gas-phase dissociation BCl2(OMe) → BCl(OMe) + Cl
functional: ωB97M-V//ωB97X-D3(BJ)
remark: not checked against measurements
bond dissociation energy (BDE) at 0 K: 5.24 eV

gaseous GeBrI, name: bromoiodogermylene
functional: ωB97M-V//ωB97X-D3(BJ)
IE_v: 9.36 eV

Si-terminated PtSi(011) slab (axes b < a < c) carrying adsorbed PtCl2(CO)
functional: optB88-vdW//rev-vdW-DF2
remark: the same calculation in rev-vdW-DF2 missed its lab check
formation energy w.r.t. Pt(s) + CH4(g) + H2O(g) + HCl(g) + H2(g): -0.19 eV

a free-standing (010) film of 6 cation layers cut from polar orthorhombic (Pca21) HfO2, polar axis c, at -1.5% biaxial strain, bare
functional: r2SCAN+rVV10
remark: not checked against measurements
d_1,2 (cation layers numbered from the surface, mean of both surfaces): 2.603 angstrom
d_2,3 (cation layers numbered from the surface, mean of both surfaces): 2.703 angstrom
d_3,4 (cation layers numbered from the surface, mean of both surfaces): 2.362 angstrom

gas-phase EI fragmentation SnBr3 + e⁻ → [SnBr2]⁺ + Br + 2e⁻
functional: CCSD(T)//ωB97X-D3(BJ)
remark: not checked against measurements
thermochemical threshold E_th(0 K): 10.89 eV

SiH3(NMe2) adsorbed on chlorinated rutile TiO2(110), with 2.6 terminal Cl and 2.6 bridging Cl per nm², coverage 0.87 per nm², reacted: split into SiC2H8N (on O) and H (on O), 1 Si-H bond opened
functional: HSE06-D3//r2SCAN+rVV10
remark: not checked against measurements; electrons probably enter the slab's conduction band, so it's sensitive to the cell and method; depends on the slab's thickness; other products may be lower
reaction energy for chemisorption from the gas, with reaction at the surface (negative = exothermic): -1.34 eV

the gas-phase dissociation VO2F⁻ → VOF⁻ + O
functional: ωB97M-V//ωB97X-D3(BJ)
remark: not checked against measurements; unsure, as CCSD(T) disagrees
ΔE of dissociation at 0 K: 6.54 eV

2H-MoS2 (P63/mmc, hexagonal), Pt_Mo, chemical potentials referenced to the elemental phases
functional: rev-vdW-DF2 with HSE06 band edges
remark: not checked against measurements
defect formation energy with E_F halfway between the VBM and CBM: 4.85 eV
lowest-formation-energy charge state at midgap: -1 e

amorphous-phase In2O3, In atom (bonded to 5 O; 3.68 Å from the defect) at interstitial H (charge +1; as a hydroxyl; nearest metals In at 2.7 Å, In at 2.8 Å, In at 3.1 Å, In at 3.2 Å and In at 3.2 Å)
functional: r2SCAN
remark: such values missed their lab check, which had only other elements; a learned potential made the glass; includes a lasting rearrangement of the glass
quadrupole coupling constant C_Q of ¹¹⁵In: -198 MHz
η_Q: 0.68

ZnMe2 adsorbed on amorphous Al2O3 with 7.2 OH per nm², non-dissociative adsorption, θ = 0.90 nm⁻²
functional: rev-vdW-DF2//r2SCAN+rVV10
remark: not checked against measurements; one small patch, and a learned potential made the glass; the surface is metastable, as it has a lower form
binding energy to the surface (negative if bound): -0.64 eV

beta1-Cu3Al (Fm-3m), r2SCAN structure
functional: LAK + Boltzmann transport with a constant mean free path
remark: the same calculation in r2SCAN missed its lab check; the lattice has imaginary phonons at 295 K in one or more functionals
low-field ordinary Hall constant at 295 K (positive if hole-like): 0.508 ×10⁻¹⁰ m³/C

reaction HCl* → Cl* + H* on Mo/N-terminated β-Mo2N(001)
functional: r2SCAN+rVV10//rev-vdW-DF2
remark: the same calculation in rev-vdW-DF2 missed its lab check
forward activation barrier from the adsorbed reactant: 0.03 eV
E_TS − E(gas-phase reactant): -0.50 eV